IGZO (InGaZnO<sub>4</sub>) in P2/m, complex formed by a Li atom occupying a Zn lattice site and a W atom occupying an In lattice site, ordered cation sublattice, most stable configuration taken separately for each charge state / DFT-HSE06 (remark: the supercell may bias an open shell's anisotropy; not checked against measurements) / lowest of the three principal elastic dipole components, charge +1, Fermi level pinned to the VBM (positive = lattice dilation) -8.2 eV / P<sub>2</sub> (principal elastic dipole components ordered P<sub>1</sub> ≤ P<sub>2</sub> ≤ P<sub>3</sub>, positive = expansive), q = +1, E<sub>F</sub> = E<sub>VBM</sub> -4.1 eV / P<sub>1</sub> in the +1 charge state for E<sub>F</sub> = E<sub>v</sub> (elastic dipole principal values ordered P<sub>1</sub> ≥ P<sub>2</sub> ≥ P<sub>3</sub>, positive for dilatation of the crystal) 0.7 eV
bare GaAs film surface, (110) orientation, reaction SiMe3(NMe2) → SiMe3* + NMe2* (dissociative adsorption), cell cross-section 1.35 nm² parallel to the surface / r²SCAN+rVV10 / new Si-As bond length in the product 2.38 angstrom / new N-Ga bond length in the product 1.87 angstrom
a-InGaZnO (In:Ga:Zn = 4:1:1), metal atom (of those within 4 Å) whose 1s level changes most at interstitial H (charge +1) / LAK ΔSCF on r²SCAN geometries (remark: not checked against measurements; a learned potential made the glass; without the cell's charged background, about 0.2 eV higher per unit of positive charge; some sites aren't minima in HSE06; some sites include a lasting rearrangement of the glass) / In 3d BE shift vs. the defect-free film's In mean (average of 13 In sites) 0.15 eV / In 3d CLS (min. of 13 In sites, site BE minus average In BE in the defect-free film) -0.39 eV / In 3d binding energy minus its mean over In atoms in the defect-free film, highest of 13 sites where the atom in question is In 0.58 eV / average In 3d chemical shift for indium bonded to 5 O (6 sites, relative to the mean indium binding energy in the defect-free film) 0.14 eV / average In 3d chemical shift for indium bonded to 6 O (7 sites, relative to the mean indium binding energy in the defect-free film) 0.16 eV
Ge:P (Fd-3m, [P] = 2.0×10²⁰ cm⁻³, 0.463% of Ge sites), neutral dopants arranged periodically, fixed undoped r2SCAN cell, without spin-orbit interaction, E<sub>c</sub> evaluated at L / TASK on r²SCAN geometries (remark: the same calculation in HSE06 missed its lab check; the band edge that is followed isn't the host's outermost in this method) / calculated ΔE<sub>g</sub> (undoped host, same electron density, jellium background) -0.004 eV
palladium (Pd) in Fm-3m, (111) ISF, ε<sub>∥</sub> = +2% (biaxial, in-plane, tension positive) / LDA on r²SCAN geometries (remark: not checked against measurements) / fault energy per unit area 202 mJ/m²
H loss from cyclo[CCHCHCHCH]* to the surface, giving cyclo[CCCHCHCH]* + H*, on Al/Rh-terminated RhAl(110) / r²SCAN+rVV10//rev-vdW-DF2 (remark: not checked against measurements) / reaction energy at infinite separation of the adsorbed species -0.29 eV
amorphous In-Ga-O with In:Ga = 1:5, O atom (bonded to 2 In and 1 Ga; 3.49 Å from the defect) at interstitial H (charge -1; as H on metal; nearest metals Ga at 1.5 Å, Ga at 2.8 Å, Ga at 3.1 Å, Ga at 3.3 Å and In at 3.4 Å) / DFT-r2SCAN (remark: not checked against measurements; a learned potential made the glass; usually not the lowest form at this charge; without the cell's charged background, about 0.2 eV higher per unit of positive charge; with the core hole its sign may differ) / initial-state chemical shift of the O 1s binding energy from its mean in the defect-free film -0.49 eV / initial-state contribution to the O 1s binding energy shift, referenced to the same atom with no defect present -0.05 eV
beryllium- and titanium-codoped wurtzite AlN, with 25% and 25% of cation sites occupied, respectively, zero external stress, random alloy modelled by one Al<sub>24</sub>Be<sub>12</sub>Ti<sub>12</sub>N<sub>48</sub> SQS / r²SCAN+rVV10 / effective coordination of Al atoms 4.0 / average length of bonds to Al 1.883 angstrom / effective coordination of Be atoms 3.6 / average length of bonds to Be 1.780 angstrom / effective coordination of Ti atoms 3.9 / average length of bonds to Ti 1.921 angstrom
reaction CH<sub>3</sub>C(C)C(CH<sub>2</sub>)CH<sub>3</sub>* + O* → CH<sub>3</sub>C(CH<sub>2</sub>)C(C)CH<sub>2</sub>* + OH* on the Ru(10-15) surface / RPBE//rev-vdW-DF2 / E<sub>a</sub> relative to separately adsorbed reactants 1.28 eV
a-InGaZnO (In:Ga:Zn = 3:1:2), O atom (neighbours Zn at 1.88 Å (which has 4 O), Zn at 1.91 Å (4 O), In at 2.14 Å (6 O)), sample 2, generated by quenching, no defect introduced / LAK ΔSCF on r²SCAN geometries (remark: not checked against measurements; a learned potential made the glass) / ΔE<sub>B</sub>(O 1s) with respect to the pristine-film O average -0.20 eV
N dangling bond (backed by three Si) near the interface of Si3N4 on Si(111), 5.2 Å into the amorphous Si3N4 from interface 1, total charge 0, reaction: N• + H2 → N-H + H / LC-ωPBE + transition-state theory with a kT/h prefactor (remark: one path at one site in one model; not checked against measurements) / log10 of the ZPE-corrected reverse rate constant in s⁻¹ at 125 °C 5.6 / log10 of the ZPE-corrected reverse rate constant in s⁻¹ at 400 °C 8.8
amorphous Si3N4 with 4.3 NH2 and 4.3 NH per nm², bis(ethylcyclopentadienyl)ruthenium adsorbed on a full inhibitor layer of butylamine (bound by BuNH2 → C4H11N*; 1.7 per nm²), less one molecule per cell,, 1.16 nm² cell, gas at 10 Pa / transition-state theory on rev-vdW-DF2//r²SCAN+rVV10 (remark: not checked against measurements; one patch of a glass that a learned potential made; the slab has a lower form; with estimated vibrations) / log10 of the equilibrium fractional coverage by the intact molecule at 250 °C, ignoring reactions -6.2
a free-standing (100) film of 8 cation layers cut from tetragonal (P42/nmc) HfO2, indexed on a 3.6 × 3.6 × 5.2 Å cell, with 3 × (O replaced by NH) on each face per 37 Å² cell / r²SCAN+rVV10 (remark: not checked against measurements; it may have no barrier to the lower form; only metastable) / average Bader charge on the cations of cation plane 1, counting inwards from the surface (mean of the two sides) 2.52 e / average Bader charge on the cations of cation plane 2, counting inwards from the surface (mean of the two sides) 2.60 e / average Bader charge on the cations of cation plane 3, counting inwards from the surface (mean of the two sides) 2.65 e / average Bader charge on the cations of cation plane 4, counting inwards from the surface (mean of the two sides) 2.67 e
SiO2 in P3121, α-quartz structure, in uniaxial strain normal to (10-10), lateral lattice held / RPBE / σ<sub>true</sub> (tension, ε = 4.5%) 6.42 GPa / σ<sub>true</sub> (tension, ε = 6%) 9.41 GPa / σ<sub>true</sub> (tension, ε = 9%) 15.1 GPa / σ<sub>true</sub> (tension, ε = 12%) 20.6 GPa / σ<sub>true</sub> (tension, ε = 15%) 25.7 GPa / σ<sub>true</sub> (tension, ε = 18%) 30.4 GPa
gas-phase dissociative electron attachment e⁻ + CuCp(PMe3) → CuCp⁻ + PMe3 / B2GP-PLYP-D3(BJ)//ωB97X-D3(BJ) (remark: not checked against measurements; a structure keeps a stray imaginary mode) / thermodynamic threshold energy at 0 K 1.64 eV
reaction Rh(acac)* + H* → Rh* + Hacac* on Rh(111), Hacac: acetylacetone (enol), acac: acetylacetonate / RPBE//rev-vdW-DF2 (remark: the saddle is only one stage's, and another may be higher; DFT didn't follow the whole path) / E<sub>a</sub> relative to separately adsorbed reactants 1.36 eV
a-InGaZnO (In:Ga:Zn = 4:2:3), In atom (bonded to 5 O; to 6 O without the defect; 2.46 Å from the defect) at an O vacancy holding one H (charge +1; as H on metal; the missing O was bonded to 2 In and 2 Ga; nearest metals Ga at 1.8 Å, Ga at 2.1 Å, In at 2.5 Å, In at 2.5 Å and Zn at 3.2 Å) / DFT-r2SCAN (remark: such values missed their lab check, which had only other elements; a learned potential made the glass) / ¹¹⁵In NMR quadrupolar coupling parameter C_Q -128 MHz / quadrupolar asymmetry 0.56
rutile TiO2, (101) film strained 50% of the way to the lattice of MoO2, space group P1, the ideal rutile cell's axes, single domain at 0 K and fixed strain / r²SCAN+rVV10 with PBEsol's Born charges and ε∞ (remark: this method missed its lab check; its symmetry isn't settled; undoped rutile TiO2 comes out much too soft) / directionally averaged static relative permittivity ε<sub>r</sub> 245 / static relative permittivity along the film normal 242 / ε<sub>s</sub> along a 165 / static κ along the b axis 197 / static permittivity parallel to the c axis 372
Os in P63/mmc, free-standing 0.86 nm thick (0001) film, 4 atomic layers, 300 K, current along [11-20], by projection on atomic spheres / DFT-r2SCAN / ballistic conductance projected onto layer 1 from the top, normalized to the total 30.5 % / ballistic conductance projected onto layer 2 from the top, normalized to the total 19.5 %
reaction [Ni(C<sub>3</sub>H<sub>3</sub>O<sub>4</sub>)(H<sub>2</sub>O)<sub>4</sub>]⁺(aq) ⇌ [Ni(C<sub>3</sub>H<sub>2</sub>O<sub>4</sub>)(H<sub>2</sub>O)<sub>4</sub>](aq) + H⁺(aq), ligand, in any protonation state: malonate / PBE0-D3(BJ)/SMD//B3LYP-D4 with no outer waters and a literature proton hydration energy (remark: the same calculation in ωB97M-V/SMD missed its lab check; the method's mean absolute error on like measurements is 4.1 log units) / pKa (25 °C) 2.1
Ti(CH<sub>2</sub>)Cl<sub>3</sub> on the Si-terminated (021) facet of TiSi<sub>2</sub> in the C49 structure (axis convention a < c < b) / RPBE//rev-vdW-DF2 (remark: the same calculation in rev-vdW-DF2 missed its lab check) / energy of formation from Ti(s), CH<sub>4</sub>(g), HCl(g) and H<sub>2</sub>(g) -2.71 eV
gaseous HfCp(NMe2)2, name: (cyclopentadienyl)bis(dimethylamido)hafnium / PBE0-D3(BJ)//ωB97X-D3(BJ) (remark: not checked against measurements; more diffuse functions might bind the anion more; the ion is at best metastable) / EA_ad 0.01 eV / vertical electron detachment energy of the anion 0.04 eV
reaction GeFBr<sub>3</sub>(g) + e⁻ → GeBr<sub>3</sub>⁺(g) + F(g) + 2e⁻ / CCSD(T)//ωB97X-D3(BJ) (remark: not checked against measurements) / thermodynamic threshold energy at 0 K 13.12 eV
silicon-doped HfO<sub>2</sub>, antipolar orthorhombic phase (Pbca), dopant concentration 6.25% of cation sites, polar-phase (001) in-plane lattice, ε<sub>∥</sub> = -1%, this phase in its lowest-energy epitaxial orientation, single quasirandom Hf<sub>30</sub>Si<sub>2</sub>O<sub>64</sub> supercell / DFT-PBEsol (remark: not checked against measurements) / pseudocubic lattice parameter, shortest axis 4.938 angstrom / middle pseudocubic lattice parameter 5.043 angstrom / longest pseudocubic lattice parameter 5.212 angstrom